Computed values

A Cl atom (in Cl4Si2; bonded to Si, and to Ni of the surface) of reacted Si2Cl6 (split into Cl4Si2 (on Ni and Si) and 2 × Cl (on Si)) on bare NiSi(010), in the setting Pnma, whose b is the shortest axis (coverage 0.89 per nm²) was studied in PBEsol ΔSCF on r2SCAN+rVV10 geometries (remark: its lab check passed, but had no case like this; the thin slab distorts; the surface is metastable, as it has a lower form; other products may be lower), where its core-level Cl 2p3/2 binding energy (from the Fermi level, calibrated to one measured line) equals 199.07 eV. A Cl atom (bonded to 3 Ru of the surface; one of 2 alike) of reacted InCl3 (split into ClIn (on Ru) and 2 × Cl (on Ru)) on bare Ru(0001) (coverage 0.99 per nm²) was studied in r2SCAN ΔSCF on r2SCAN+rVV10 geometries (remark: its lab check passed, but had no case like this; other products may be lower), where its core-level Cl 2p3/2 binding energy (from the Fermi level, calibrated to one measured line) equals 198.84 eV.